Calculated properties

| Formula | Case | Functional | Remark | Shortest bond from adsorbate Cl to surface Ru [Å] | Maximum change in Si–Cl bond length upon adsorption [Å] | Maximum change in Si–C bond length upon adsorption [Å] | Maximum change in C–H bond length upon adsorption [Å] |
|---|---|---|---|---|---|---|---|
| SiMeCl3 adsorbed on bare Ru(0001) | coverage 0.99 per nm², intact | r²SCAN+rVV10 | at best metastable, as a reacted form is lower in r2SCAN+rVV10 | 2.62 | 0.032 | -0.010 | 0.007 |